First-principles data

Crystal	Space group	System	Method	Remark	Result
Hf5Sc3In	Fmm2, no. 42	-	DFT-LDA	doubtful: it includes the strain energy of another functional's geometry	formation energy per atom -0.02 eV per atom
Sr2Y2AgAuSe6	Amm2	-	DFT (r2SCAN)	-	average volume per atom 25.7 Å^3/atom
BiInO2S	P4mm, no. 99	-	SevenNet-l3i5 (machine-learned potential)	without LO-TO splitting	ω_max(Γ) 462 1/cm
BaCaW2O8	I-4, no. 82	-	DFT (r2SCAN)	doubtful	mh* (harmonic average over directions) 2.491 m_e
Sr2CN2F2	P-3m1, no. 164	uniaxial strain ∥ [1-100]: +0.5%	HISS	-	average volume per atom 16.8 Å^3/atom
Hf3Au	Pm-3n	-	rMS-RPBEl	-	mean density of states in a window of roughly ±0.2 eV centred on EF 0.909 states/eV per atom
Ta3TiCN3	P4mm, no. 99	-	BEEF-vdW	-	mean density of states in a window of roughly ±0.2 eV centred on EF 0.408 states/eV per atom
PbCdSe2	Pmc21, no. 26	-	DFT-LDA	doubtful: it includes the strain energy of another functional's geometry	formation energy per atom -0.38 eV per atom
Li2TiN2	P-3m1, no. 164	-	DFT (PBEsol)	doubtful	static εr 106.5
KRhO2	Fd-3m, no. 227	-	PBEsol+DMFT	-	maximum long-time d-shell magnetic moment in the paramagnetic phase 0.014 Bohr magnetons; largest equal-time local magnetic moment of any d shell 1.033 Bohr magnetons
RbH	Pm-3m	-	DFT-LDA	without LO-TO splitting	ω_max(Γ) 455 1/cm
LaPb2	I41/amd, no. 141	-	DFT (r2SCAN)	-	ρ 9.060 g/cc; average nearest-neighbor distance 3.167 Å; length of lattice vector a 4.501 Å; c-axis lattice parameter 20.02 Å; ⟨d⟩ from the Pb site to its 3 NNs 3.005 Å
SnSi5	I-4m2	+1.5% uniaxial strain along [001]	PBEsol on HSE06 bands+SOC	-	μp (⊥ stress, avg., 300 K) 4636 cm²/Vs
Ta2PtPd	Amm2, no. 38	using the Zr2PtPd cell parameters	WC	-	mean density of states in a window of roughly ±0.2 eV centred on EF 1.270 states/eV per atom; mean Fermi velocity ⟨vF⟩ 2.286 10⁵ m/s
ReRhCoSi	F-43m, no. 216	-	DFT (PBEsol)	-	mean density of states in a window of roughly ±0.2 eV centred on EF 1.470 states/eV per atom; mean Fermi velocity ⟨vF⟩ 2.086 10⁵ m/s; spin polarisation of the electronic states near the Fermi level -38.21 %; largest on-site spin moment 1.052 Bohr magnetons
KNaBa2Br6	R3, no. 146	+1.5% (0001) biaxial strain	HISS	-	calculated band gap Eg 6.08 eV